First-principles data

## cubic lithium tetrafluoroaluminate in No. 216
PBE0 results
formation energy: -3.48 eV/atom